First-principles data

Crystal & Symmetry & Case & Functional & Remark & Result \\
\hline
Hf2Cr3Al & R-3m & Ge substituting for Al, 1 in 4 & PET-OMAD-S (machine-learned potential) & - & energy of substitution -0.74 eV \\
MgIrGe & P4/nmm & Mn substituting for Ir, 1 in 8 & HSE06 & - & energy of substitution 1.22 eV \\
KSeO4F & P-1 & - & r2SCAN0 & - & calculated band gap 6.47 eV \\
lead sulfide & P63/mmc & In on the Pb site (In_Pb), sublattice concentration 1/18 & r2SCAN & - & lattice parameter a 4.104 angstrom; unit cell dimension c 7.357 angstrom; average distance from the dopant site to its 6 nearest neighbors 2.708 angstrom; per-atom volume change ΔV/V_0 -0.599 % \\
MnRu2As & Fm-3m & - & TM & - & net magnetic moment μ 0.99 Bohr magnetons per atom \\
Zn10S2TeSe7 & P1 & two solute atoms far from each other & r2SCAN & doubtful: the cell, or its vacuum, may be too small for this result & pair interaction energy (negative = attractive) -0.035 eV \\
Sc3Ga(311) surface & Pm-3m & 7.8 Å thin film & r2SCAN & - & average distance from each atom to its closest neighbor 2.856 angstrom; distance between the top and bottom atomic planes of the slab 6.590 angstrom; min. internuclear distance 2.721 angstrom \\
Si5Ge3N16 & P-1 & - & HSE06 & - & alloy formation enthalpy from the Pa-3 parent compounds SiN2 and GeN2 17.23 meV/atom \\
LaGa3Al & I4mm & - & HSE12s & - & DOS within ~0.4 eV of E_F 0.331 states/eV per atom \\
Fe2Co2Al & R-3m & (0001) surface, 4.1 Å film & PBEsol+SOC & - & net magnetic moment μ 1.56 Bohr magnetons per atom \\
CoGa2Al6 & Immm & - & r2SCAN & - & DOS within ~0.2 eV of E_F 0.225 states/eV per atom \\
ScHfRuCo & F-43m & - & MACE-MPA-0 (machine-learned potential) & - & B_0 155 GPa \\
CuGaSn3O8 & Cm & neutral O-site vacancy (V_O) (site 2 of 6), 26-atom cell, chemical potentials of the pure elements & SevenNet-0 (machine-learned potential) & - & defect formation energy 3.10 eV \\
B2NAs & C2 & sheet, 2 layers & HSE06@PBE & - & calculated direct gap E_g,dir 2.454 eV \\
Ti3Sn & Pm-3m & - & TPSS & - & DOS within ~0.4 eV of E_F 1.494 states/eV per atom \\
VMoSi4 & Cmme & - & LDA & - & cell volume per atom 12.7 Å3/atom \\
MgGa3 & Pm-3m & (111) surface, 11.9 Å film & BEEF-vdW & doubtful: it includes the strain energy of another functional's geometry & E_surf 0.47 J/m^2 \\
Sr2Pd4Zn3Al & P-4m2 & neutral Pd-site vacancy (V_Pd) (site 1 of 3), supercell of 30 atoms & r2SCAN & - & DOS within ~0.4 eV of E_F 0.379 states/eV per atom \\
Y2AuZn & Fm-3m & (110) surface, 7.5 Å film & r2SCAN & - & average distance from each atom to its closest neighbor 3.016 angstrom; distance between the top and bottom atomic planes of the slab 5.265 angstrom; min. internuclear distance 2.875 angstrom \\
Sc3Zn4Si2 & P31m & In substituting for Si, 1 in 6 & OFR2 & - & DOS within ~0.4 eV of E_F 0.336 states/eV per atom \\
Ta7Mo & P2/m & Nb on the Ta site (Nb_Ta) (site 2 of 4), sublattice concentration 1/28 & r2SCAN & - & DOS within ~0.4 eV of E_F 1.156 states/eV per atom \\
rock-salt gallium nitride(110) surface & - & 10.5 Å thin film & optB88-vdW & doubtful: it includes the strain energy of another functional's geometry & E_surf 1.85 J/m^2 \\
Al7N4P3 & Cm & O on the P site (O_P) (site 3 of 3), sublattice concentration 1/6 & r2SCAN & - & energy of substitution -3.30 eV \\
Hf2ZrS3Se3 & R3 & Mo substituting for Zr, 1 in 4 & r2SCAN+rVV10 & - & net magnetic moment of the simulation cell (spin only) 2 μB; maximum local spin moment 1.630 μB \\
Ru2NiAgAl6 & Amm2 & neutral Ni-on-Ru antisite (Ni_Ru) (next to 9 Al, 1 Ni and 4 Ru), supercell of 30 atoms & WC & - & DOS within ~0.4 eV of E_F 0.299 states/eV per atom \\
Sc3BiS6 & P21/m & (010) surface, 3.8 Å film & PBEsol & - & calculated band gap 2.11 eV \\
HfIrSn & F-43m & (110) surface, 6.7 Å film & r2SCAN+SOC & - & DOS within ~0.2 eV of E_F 0.883 states/eV per atom \\
Ag5PdAl9 & R3 & - & TM & - & DOS within ~0.4 eV of E_F 0.276 states/eV per atom \\
TaMo11Ir4 & Immm & near configuration & r2SCAN+rVV10 & doubtful: it includes the strain energy of another functional's geometry & pair interaction energy (negative = attractive) 0.188 eV \\
CrZn4 & I4/m & - & PBEsol+DMFT & - & largest local d moment surviving at long times in the paramagnet 3.534 μB; largest instantaneous d-shell magnetic moment 3.721 μB \\
Ba2PdSn6 & P-3m1 & - & PET-OMAD-S (machine-learned potential) & - & E_f -0.58 eV per atom \\
SrAlSiH & P3m1 & - & HSE06 & - & calculated direct gap E_g,dir 1.744 eV \\